Calculated properties

When near-interface N_O plus H in an a-HfO2/a-In2O3 stack (2.3 Å deep in a-In2O3, measured from interface 1) is calculated with HISS (remark: one site in one model; one charge is only metastable; the glass itself may hold the carrier; the passivant doesn't stay bonded at the defect; includes a wider rearrangement of the stack; its depth differs with its charge; the same calculation in HSE06 missed its lab check), the (+5/+4) charge transition level above the a-In2O3 VBM is 3.04 eV.